When MgO (Fm-3m) is measured, the ionisation energy is 6.7 eV (MIES). Calculations on a (001) slab of rock-salt MgO (film 8.4 angstroms in thickness) with PBE+D2 yield an ionization energy of 5.24 eV.
Calculations on Ti4N4SO (Cm) with PW91 (remark: doubtful: it includes the strain energy of another functional's geometry) yield a formation energy of -1.61 eV/atom.
With PBEsol, we obtain for the (100) surface of TiNbO4 (I-4m2) (3.9 Å film) a work function of 3.98 eV.
Calculations on BaFe2P2 (I4/mmm) with revPBE (remark: doubtful: it includes the strain energy of another functional's geometry) yield a formation energy of -0.73 eV/atom.
Calculations on a (110) slab of bcc Fe (Im$\bar{3}$m) (film 4.0 angstroms in thickness) with PW91 yield a density of states within about 0.2 eV of the Fermi level of 1.218 states/eV per atom, a spin polarisation near the Fermi level of -47.85 % and a largest spin moment on one atom of 2.520 μB.
Experiment gives NiSi (Pnma) a work function of 4.84 eV (approximate value). With PBE, we obtain for a (100) slab of orthorhombic NiSi (Pnma) (film 7.7 angstroms in thickness) a work function of 4.76 eV.
Calculations on B$_2$NP (R3m) with PBE yield a transverse speed of sound in a polycrystal of 7.651 km/s and an elastic Debye temperature of 1211 K.
Calculations on Cd on the In site ($\mathrm{Cd_{In}}$) in AsIn (I$\bar{4}$m2) (-3% equibiaxial strain parallel to (001), Cd doping level 12.5%) with PBEsol yield a lattice constant a of 4.175 Å, a lattice constant c of 6.272 Å, a mean distance from the doped site to its 4 nearest neighbours of 2.581 Å and a change in volume per atom of -0.258 %.